## C1 In2 La6 O1 in Fm-3m, #225, point defect Si_{C}, 1 in 4
r²SCAN results
cell parameter a: 10.45 angstrom
⟨d⟩ from the doped site to its 6 NNs: 2.795 angstrom
ΔV/V (per-atom volumes): 3.311 %

## B2 Ba2 Ca1 S6 in C2/m, #12, point defect Se_{S} (site 1 of 2), 1 in 18
r²SCAN results
cell parameter a: 11.60 angstrom
lattice parameter b: 6.588 angstrom
cell parameter along the c axis: 8.019 angstrom
average distance from the impurity site to its closest neighbour: 1.954 angstrom
ΔV/V (per-atom volumes): 0.754 %

## SrGe2P2 in R-3m, S substituting for P, 1 in 14
r2SCAN+rVV10 results
cell parameter a: 3.905 angstrom
cell parameter along the c axis: 24.96 angstrom
⟨d⟩ from the doped site to its 3 NNs: 2.789 angstrom
ΔV/V (per-atom volumes): 0.640 %

## Mo1 S3 Te1 Ti1 in P3m1, #156, point defect In_{Mo} (next to 6 S), 1 in 6
r2SCAN+D3(BJ) results
cell parameter a: 3.387 angstrom
cell parameter along the c axis: 24.98 angstrom
⟨d⟩ from the doped site to its 6 NNs: 2.656 angstrom
ΔV/V (per-atom volumes): 2.589 %

## Cl2 Rb1 in I4/mmm, #139, point defect Se_{Cl} (6-fold site), 1 in 20
r²SCAN results
cell parameter a: 4.498 angstrom
cell parameter along the c axis: 20.66 angstrom
ΔV/V (per-atom volumes): -1.320 %

## Cr1 In1 Pt6 in P4/mmm, #123, point defect Sn_{In}, 1 in 4
r²SCAN results
cell parameter a: 3.957 angstrom
cell parameter along the c axis: 7.928 angstrom
⟨d⟩ from the doped site to its 12 NNs: 2.835 angstrom
ΔV/V (per-atom volumes): 0.136 %

## Pt1 Se1 Te1 in P3m1, #156
r2SCAN+D3(BJ) results
cell parameter a: 3.906 angstrom
cell parameter along the c axis: 25.60 angstrom

## Mn2Ir2Co2GaSi in P-4m2, Al substituting for Ga, 1 in 4
r²SCAN results
cell parameter a: 4.135 angstrom
cell parameter along the c axis: 5.882 angstrom
⟨d⟩ from the doped site to its 8 NNs: 2.559 angstrom
ΔV/V (per-atom volumes): -0.127 %

## Cr3Si-type Ti3Pt, point defect Ag_{Ti}, 1 in 24
r²SCAN results
cell parameter a: 5.024 angstrom
⟨d⟩ from the doped site to its 14 NNs: 2.938 angstrom
ΔV/V (per-atom volumes): 0.112 %

## Mg1 S2 Te2 Zn3 in Pm, #6
r²SCAN results
cell parameter a: 6.675 angstrom
lattice parameter b: 4.090 angstrom
cell parameter along the c axis: 7.248 angstrom

## Nb3 Rh1 in Pm-3n, #223
r²SCAN results
cell parameter a: 5.146 angstrom
lab value: a = 5.115 Å (A15, quenched from 1000 C, X-ray diffraction)

## MgZn5Se4Te2 in P31m, Sb substituting for Se (site 1 of 2), 1 in 12
r²SCAN results
cell parameter a: 7.188 angstrom
cell parameter along the c axis: 6.858 angstrom
⟨d⟩ from the doped site to its 4 NNs: 2.616 angstrom
ΔV/V (per-atom volumes): 1.251 %

## chalcopyrite CdSnP2 in I-42d, Co substituting for Sn, 1 in 8
r²SCAN results
cell parameter a: 5.900 angstrom
cell parameter along the c axis: 11.37 angstrom
⟨d⟩ from the doped site to its 4 NNs: 2.200 angstrom
ΔV/V (per-atom volumes): -3.083 %

## Ge1 O4 Sr2 in Ama2, #40, point defect Ba_{Sr} (15-fold site), 1 in 8
HSE results
cell parameter a: 7.873 angstrom
lattice parameter b: 9.650 angstrom
cell parameter along the c axis: 5.855 angstrom
average distance from the impurity site to its closest neighbour: 2.537 angstrom
ΔV/V (per-atom volumes): 1.882 %

## Pb6 S7 Se1 Sn2 in Pmmm, #47, point defect Cu_{Sn}, 1 in 4
r²SCAN results
remark: doubtful: the cell's symmetry or starting geometry may have kept it from a lower structure
cell parameter a: 4.203 angstrom
lattice parameter b: 8.369 angstrom
cell parameter along the c axis: 11.81 angstrom
⟨d⟩ from the doped site to its 6 NNs: 2.755 angstrom
ΔV/V (per-atom volumes): -2.036 %

## Ba1 Ca3 Pd1 in Pm-3m, #221
r²SCAN results
cell parameter a: 5.795 angstrom

## Ag2 Ge1 S2 Te1 in Imm2, #44
r²SCAN results
cell parameter a: 4.138 angstrom
lattice parameter b: 12.02 angstrom
cell parameter along the c axis: 6.101 angstrom

## Hf3InN2 in P63/mmc, Al substituting for In, 1 in 6
r²SCAN results
cell parameter a: 3.196 angstrom
cell parameter along the c axis: 20.16 angstrom
⟨d⟩ from the doped site to its 12 NNs: 3.105 angstrom
ΔV/V (per-atom volumes): -0.785 %

## In5 Ti2 in P4/mbm, #127, point defect Mn_{Ti}, 1 in 8
r²SCAN results
remark: doubtful: the cells may be in different spin or electronic states, so their differences needn't come from the stated change
cell parameter a: 10.02 angstrom
cell parameter along the c axis: 3.018 angstrom
⟨d⟩ from the doped site to its 12 NNs: 3.020 angstrom
ΔV/V (per-atom volumes): 0.674 %

## Cd3S2Se in Immm
r²SCAN results
cell parameter a: 3.908 angstrom
lattice parameter b: 5.539 angstrom
cell parameter along the c axis: 11.74 angstrom

## Co1 Ge2 Ir1 in Fm-3m, #225
r²SCAN results
cell parameter a: 6.028 angstrom
calculated density: 12.02 g/cm³
mean NN distance: 2.610 angstrom
shortest nearest-neighbor distance: 2.610 angstrom

## Mo2 Se2 Te4 W1 in P-6m2, #187, point defect Bi_{Te} (site 2 of 2), 1 in 16
r2SCAN+rVV10 results
cell parameter a: 3.444 angstrom
cell parameter along the c axis: 21.64 angstrom
⟨d⟩ from the doped site to its 3 NNs: 2.862 angstrom
ΔV/V (per-atom volumes): 0.104 %

## Pb1 S1 Sn1 Te1 in C2/m, #12
r²SCAN results
remark: doubtful: the cell's symmetry or starting geometry may have kept it from a lower structure
cell parameter a: 7.562 angstrom
calculated density: 6.869 g/cm³
mean NN distance: 3.042 angstrom

## Al1 Nb6 Pt1 in Pm-3, #200, point defect Si_{Al}, 1 in 4
r²SCAN results
cell parameter a: 5.167 angstrom
⟨d⟩ from the doped site to its 12 NNs: 2.828 angstrom
ΔV/V (per-atom volumes): -0.465 %